Formula & Space group & System & Theory & Result \\
\hline
tetragonal CCuIrSr₂ & P4/mmm, No. 123 & Ir-193 Mossbauer data & DFT-r2SCAN & quadrupole splitting (Ir) -14.19 mm/s; field gradient Vzz (Ir) -92.0 ×10²¹ V/m²; field gradient's asymmetry (Ir) 0.00 \\
monoclinic AuBr₅La₄ & C2/m, No. 12 & Au-197 Mossbauer data & r2SCAN+rVV10 & quadrupole splitting (Au) -4.18 mm/s; field gradient Vzz (Au) -36.1 ×10²¹ V/m²; field gradient's asymmetry (Au) 0.76 \\
LaIrAl4 & Cmcm & 193Ir Mössbauer spectrum & DFT-r2SCAN & quadrupole splitting (Ir) 1.42 mm/s; field gradient Vzz (Ir) 9.01 ×10²¹ V/m²; field gradient's asymmetry (Ir) 0.39 \\
orthorhombic Ir₄Sc₁₁Sn₉ & Cmmm, No. 65 & Ir-193 Mossbauer data & DFT-r2SCAN & quadrupole splitting (Ir) 3.96 mm/s; field gradient Vzz (Ir) 24.7 ×10²¹ V/m²; field gradient's asymmetry (Ir) 0.50 \\
tetragonal Al₄AuCa₂Pd₃ & P4̄m2, No. 115 & Au-197 Mossbauer data & DFT-r2SCAN & quadrupole splitting (Au) 1.65 mm/s; field gradient Vzz (Au) 15.5 ×10²¹ V/m²; field gradient's asymmetry (Au) 0.00 \\
monoclinic Au₂Ca₈N₃ & C2/m, No. 12 & Au-197 Mossbauer data & DFT-r2SCAN & quadrupole splitting (Au) 0.53 mm/s; field gradient Vzz (Au) 5.00 ×10²¹ V/m²; field gradient's asymmetry (Au) 0.17 \\
Ca4AuSn3 & P4/mmm & 197Au Mössbauer spectrum & DFT-r2SCAN & quadrupole splitting (Au) 1.41 mm/s; field gradient Vzz (Au) 13.3 ×10²¹ V/m²; field gradient's asymmetry (Au) 0.00 \\
trigonal Ir₂Pt & P3̄m1, No. 164 & Ir-193 Mossbauer data & DFT-r2SCAN & quadrupole splitting (Ir) 0.34 mm/s; field gradient Vzz (Ir) 2.18 ×10²¹ V/m²; field gradient's asymmetry (Ir) 0.00 \\
monoclinic AsIrP & P2₁/c, No. 14 & Ir-193 Mossbauer data & DFT-r2SCAN & quadrupole splitting (Ir) 3.03 mm/s; field gradient Vzz (Ir) 18.2 ×10²¹ V/m²; field gradient's asymmetry (Ir) 0.71 \\
tetragonal Au₂ScZn & P4/mmm, No. 123 & Au-197 Mossbauer data & DFT-r2SCAN & quadrupole splitting (Au) -0.80 mm/s; field gradient Vzz (Au) -7.56 ×10²¹ V/m²; field gradient's asymmetry (Au) 0.00 \\
tetragonal AuGa₄La₅ & P4/mmm, No. 123 & Au-197 Mossbauer data & DFT-r2SCAN & quadrupole splitting (Au) -0.62 mm/s; field gradient Vzz (Au) -5.85 ×10²¹ V/m²; field gradient's asymmetry (Au) 0.00 \\
hexagonal AuGe₃La₅ & P6̄2m, No. 189 & Au-197 Mossbauer data & DFT-r2SCAN & quadrupole splitting (Au) -0.59 mm/s; field gradient Vzz (Au) -5.53 ×10²¹ V/m²; field gradient's asymmetry (Au) 0.00 \\
monoclinic IrNb₆Ru₅ & Cm, No. 8 & Ir-193 Mossbauer data & DFT-r2SCAN & quadrupole splitting (Ir) -1.33 mm/s; field gradient Vzz (Ir) -8.43 ×10²¹ V/m²; field gradient's asymmetry (Ir) 0.40 \\
monoclinic Au₂La₄Pd₅ & P2/m, No. 10 & Au-197 Mossbauer data & DFT-r2SCAN & quadrupole splitting (Au) 3.36 mm/s; field gradient Vzz (Au) 30.5 ×10²¹ V/m²; field gradient's asymmetry (Au) 0.49 \\
tetragonal CaGe₄In₂Ir₄ & I4̄2m, No. 121 & Ir-193 Mossbauer data & DFT-r2SCAN & quadrupole splitting (Ir) -2.50 mm/s; field gradient Vzz (Ir) -15.8 ×10²¹ V/m²; field gradient's asymmetry (Ir) 0.39 \\
rhombohedral IrO₆RuSr₂ & R3̄, No. 148 & Ir-193 Mossbauer data & DFT-r2SCAN & quadrupole splitting (Ir) 0.08 mm/s; field gradient Vzz (Ir) 0.54 ×10²¹ V/m²; field gradient's asymmetry (Ir) 0.00 \\